Simulation summary

Calculations on the aqueous reaction H2O + H14Si9 (SMILES [SiH2]1[SiH]2[SiH2][SiH]3[SiH2][SiH]1[SiH2][SiH]3[SiH2]2) → H14OSi9 (SMILES O[Si]12[SiH2][SiH]3[SiH2][SiH]([SiH2][SiH]1[SiH2]3)[SiH2]2) + H2 (1 molar in pure water, molecules treated as undissociated, explicit solvent omitted) with DLPNO-CCSD(T)/CBS//B3LYP-D4 plus ωB97M-V/SMD solvation (remark: checked against only a few measurements) yield a Gibbs energy of reaction at 25 °C of -34.0 kJ/mol.

With ωB97M-V/C-PCM//B3LYP-D4, we obtain for the solution-phase reaction HF + TiF₃(NH₂) → NH₃ + TiF₄ (solvent: water) (1 molar in pure water, molecules treated as undissociated, explicit solvent omitted) (remark: checked against only a few measurements) a Gibbs energy of reaction at 25 °C of -74.5 kJ/mol.